DFT results

Within DFT (PBEsol), CoSe<sub>4</sub>V<sub>2</sub> (C2/m) (+2% [100] uniaxial strain) is found to have a density of states within about 0.2 eV of the Fermi level of 0.783 states/eV per atom, an energy relative to the unstrained cell of 3.283 meV/atom and a uniaxial stress, positive in tension of 3.131 GPa. CdHg<sub>2</sub>Te<sub>4</sub>Zn (Pmm2) (-2.4% [001] uniaxial strain) was studied in DFT (r2SCAN), where its energy relative to the unstrained cell equals 1.611 meV/atom and its uniaxial stress, positive in tension equals -0.606 GPa. GaInN<sub>2</sub> (P3m1) (+1.2% equibiaxial strain in (0001)) was studied in DFT (PBEsol) (remark: doubtful: the gap is so narrow that the bands may be inverted), where its hole mass (harmonic mean over directions) equals 0.126 m_e. Within Tersoff (force field), Ge<sub>7</sub>Si (Pmm2) (-1% equibiaxial strain in (100)) is found to have a volume of 21.9 Å³ per atom. Within hybrid DFT (HSE06), TiSn3S8 (R-3m) (+3% uniaxial strain along [11-20]) is found to have a calculated smallest direct gap of 1.230 eV. Within PBE+U, ZrVO4 (Pnna) is found to have a magnetic moment of 0.17 μB per atom. MnSeTe<sub>3</sub>Zn<sub>3</sub> (Amm2) (P = 2 GPa) was studied in DFT (PBEsol), where its lattice constant a equals 4.210 Å, its lattice constant b equals 8.303 Å, its lattice constant c equals 11.85 Å, its density equals 5.714 g/cm³, its mean distance to the nearest neighbour equals 2.513 Å and its shortest distance from Te to its first shell of neighbours equals 2.569 Å. Within PET-OMat-S (machine-learned potential), a sheet of HfSn2SSe5 (+1% uniaxial strain along a shortest lattice vector) is found to have an energy relative to the unstrained cell of 0.717 meV/atom and a uniaxial stress, positive in tension of 0.541 N/m. Within PBE+rVV10L, cubic perovskite O<sub>3</sub>PbTi (starting from the Pm-3m structure) is found to have an energy relative to the P4mm structure of 22.89 meV/atom. Within PET-OMat-S+D3(BJ) (machine-learned potential), MoS<sub>4</sub>W (P-6m2) (-2% equibiaxial strain in (0001)) is found to have an energy relative to the unstrained cell of 12.44 meV/atom and a mean in-plane stress, positive in tension of -5.781 GPa. Within GW (G0W0@PBE), MgSeSrTe (R3m) is found to have a calculated smallest direct gap of 2.824 eV. Within MACE-MPA-0 (machine-learned potential), AgO<sub>8</sub>S<sub>2</sub>Y (Amm2) is found to have a volume of 13.2 Å³ per atom. L12 Pt3In (Pm-3m) was studied in DFT (r2SCAN) (remark: without LO-TO splitting), where its highest zone-center phonon equals 182 cm⁻¹. Sc3C2Br (P-3m1) was studied in SevenNet-0 (machine-learned potential), where its volume equals 15.7 Å³ per atom. Within MACE-MPA-0 (machine-learned potential), Fe4CoPtNi2 (P4/mmm) is found to have an elastic constant C11 of 322.4 GPa, an elastic constant C12 of 65.83 GPa, an elastic constant C13 of 179.3 GPa, an elastic constant C33 of 198.4 GPa and an elastic constant C44 of 114.3 GPa. GaIn<sub>3</sub>Se<sub>2</sub>Te<sub>2</sub> (Cm) (-1% [100] uniaxial strain) was studied in PBE+D3(BJ), where its calculated smallest direct gap equals 0.176 eV. MgTa<sub>3</sub> (Pm-3n) was studied in PET-OMAD-S (machine-learned potential) (remark: doubtful: the cell is unstable against strain in DFT), where its bulk modulus equals 150 GPa. Within DFT (PBEsol), Ga<sub>2</sub>InPSb<sub>2</sub> (Imm2) (+2.4% [100] uniaxial strain, lateral dimensions fixed) is found to have an energy relative to the unstrained cell of 4.517 meV/atom and a uniaxial stress, positive in tension of 2.244 GPa. Cs<sub>2</sub>F<sub>6</sub>MoNa (Fm-3m) (-1.2% equibiaxial strain in (111)) was studied in HSE06@PBE, where its largest spin moment on one atom equals 2.458 μB. Within GFN1-xTB (tight binding), CaF2-type NiSi<sub>2</sub> (+1.8% [001]/[110] shear strain) is found to have an energy relative to the unstrained cell of 0.360 meV/atom and a shear stress of 0.359 GPa. Te<sub>3</sub>V<sub>2</sub> (P-31c) was studied in PET-OMat-S (machine-learned potential), where its lowest optical phonon at the zone centre (negative if imaginary) equals -50.56 cm⁻¹. Within SevenNet-0 (machine-learned potential), GeHfO<sub>8</sub>SiW (Imm2) is found to have a lowest optical phonon at the zone centre (negative if imaginary) of 70.36 cm⁻¹. Ga6P4SbAs (Cm) was studied in DFT (PBE) (remark: doubtful: it includes the strain energy of another functional's geometry), where its formation energy equals -0.33 eV per atom. Within DFT (PBEsol), Y2GaAlO6 (P-6m2) is found to have a density of 5.136 g/cm³, a mean distance to the nearest neighbour of 1.959 Å, a lattice constant a of 3.477 Å, a lattice constant c of 11.44 Å and a mean distance from the Y site to its 6 nearest neighbours of 2.249 Å.